[r2SCAN + SOC] CrN2 [P-6m2], electrons (remark: The undoped crystal's own electrons and holes change the coefficient by 10 μV/K or more up to 10¹⁸ per cm³ at 600 K and up to 10²⁰ at 900 K, and the second set's often at heavier doping and lower temperature too. Those values, of which some even have their sign reversed, hang on the gap, and on giving electrons and holes the same relaxation time. r2SCAN usually makes a gap too narrow. HSE06 gives these bands a gap of 0.47 eV): 900 K Seebeck coefficient when doped to 1e+18 carriers per cubic centimeter = 108 μV/K, 900 K Seebeck coefficient when doped to 1e+19 carriers per cubic centimeter = -155 μV/K, 900 K Seebeck coefficient when doped to 1e+20 carriers per cubic centimeter = -373 μV/K, 900 K Seebeck coefficient when doped to 1e+21 carriers per cubic centimeter = -217 μV/K
[HSE06] trigonal zinc oxide (ZnO) [P3m1, #156]: high-frequency dielectric constant ε∞ = 3.77, real part of the refractive index = 1.94, birefringence = 0.006, R (below Eg) = 0.102, electronic polarisability = 2.70 Å³ per formula unit; vs experiment: ZnO (P63mc): refractive index = 1.99 (powder, at 589 nm, average index); ZnO (wurtzite, P63mc): electronic permittivity = 3.75; ZnO (zincite, P63mc): size of the birefringence = 0.016 (at 589 nm, natural crystal, 99.63% ZnO)
[r2SCAN+rVV10] gamma-NH4I: N root mean square displacement (1D RMSD) at 0 K = 0.084 Å, H root mean square displacement (1D RMSD) at 0 K = 0.159 Å, I root mean square displacement (1D RMSD) at 0 K = 0.050 Å
[r2SCAN] orthorhombic potassium sulfamate (KNH2SO3) [Pbcm, #57]: K root mean square displacement (1D RMSD) at 298 K = 0.148 Å, N root mean square displacement (1D RMSD) at 298 K = 0.146 Å, H root mean square displacement (1D RMSD) at 298 K = 0.207 Å, S root mean square displacement (1D RMSD) at 298 K = 0.121 Å, O root mean square displacement (1D RMSD) at 298 K = 0.159 Å
[r2SCAN] rhombohedral Zr3Rh4 [R-3, #148]: bulk resistivity at room temperature = 140.0 μΩ·cm
[HSE06 + SOC] hexagonal GST: undoped Seebeck coefficient at 300 K in the density-of-states scattering model = 196 μV/K, undoped Seebeck coefficient at 600 K in the density-of-states scattering model = 102 μV/K, undoped Seebeck coefficient at 900 K in the density-of-states scattering model = 50 μV/K
[r2SCAN + SOC] cubic Mg3CdTe4 [P-43m, #215], electrons as charge carriers: peak relaxation-time-normalized power factor at 300 K with S at least 100 μV K⁻¹ in absolute value = 1.8 ×10¹⁰ W/(m K² s), peak relaxation-time-normalized power factor at 600 K with S at least 100 μV K⁻¹ in absolute value = 7.5 ×10¹⁰ W/(m K² s), peak relaxation-time-normalized power factor at 900 K with S at least 100 μV K⁻¹ in absolute value = 16 ×10¹⁰ W/(m K² s)
[r2SCAN+U] tetragonal Sr2CoGe2O7 [P-42_1m, #113]: mean vibrational wavenumber of the Sr sublattice = 123 cm-1, mean vibrational wavenumber of the Co sublattice = 214 cm-1, mean vibrational wavenumber of the Ge sublattice = 295 cm-1, mean vibrational wavenumber of the O sublattice = 436 cm-1
[r2SCAN] orthorhombic BaCaAl4O8 [Imm2, #44]: αe = 2.68, polaron binding energy for electrons = 147 meV, polaronic electron mass = 0.72 m₀, hole–LO-phonon Fröhlich coupling αh = 11.5, effective LO phonon energy ħω_LO = 53 meV
[r2SCAN+rVV10] monoclinic Zn(TFSI)2 (ZnC4N2S4O8F12) [P2_1/c, #14] (remark: without LO-TO splitting): highest Γ-point phonon frequency = 1374 cm-1
[r2SCAN+rVV10 and r2SCAN] MgAl2Se4 [R-3m]: αe = 0.571, polaron binding energy for electrons = 23 meV, polaronic electron mass = 0.23 m₀, effective LO phonon energy ħω_LO = 40 meV
[r2SCAN] orthorhombic Ca2HfS4 [Cmmm, #65], at a temperature of 600 K: median group velocity of heat-carrying phonons along the direction of highest thermal conductivity = 2.3 km/s, τ_median of heat carriers along the axis of largest κ = 4.1 ps
[r2SCAN] monoclinic Rb3CuO2 [P2_1/c, #14], at a temperature of 300 K: a-axis phonon thermal conductivity κph = 0.76 W m⁻¹ K⁻¹, phonon thermal conductivity along b = 0.73 W m⁻¹ K⁻¹, κph ∥ c = 0.69 W m⁻¹ K⁻¹
[HSE06 + SOC] orthorhombic strontium zirconate (SrZrO3) [Imma, #74], electrons as charge carriers: 300 K Seebeck coefficient when doped to 1e+18 carriers per cubic centimeter = -466 μV/K, 300 K Seebeck coefficient when doped to 1e+19 carriers per cubic centimeter = -272 μV/K, 300 K Seebeck coefficient when doped to 1e+20 carriers per cubic centimeter = -106 μV/K, 300 K Seebeck coefficient when doped to 1e+21 carriers per cubic centimeter = -48 μV/K
[r2SCAN+rVV10] stannite-type Cu2ZnGeTe4: thermal pressure slope ∂Pth/∂T along a at 300 K = 1.6 MPa/K, b-axis thermal pressure coefficient at 300 K = 1.6 MPa/K, compressive thermal stress along c per unit temperature rise in a fixed cell at 300 K = 1.7 MPa/K
[r2SCAN+U and HSE06] triclinic MnSb3(PO4)6 [P1, #1] (remark: signs depend on the cell's orientation): piezoelectric constant e11 = -0.08 C m⁻², piezoelectric constant e12 = 0.07 C m⁻², piezoelectric constant e13 = 0.01 C m⁻², piezoelectric constant e14 = 0.09 C m⁻², piezoelectric constant e15 = 0.12 C m⁻², piezoelectric constant e16 = 0.06 C m⁻²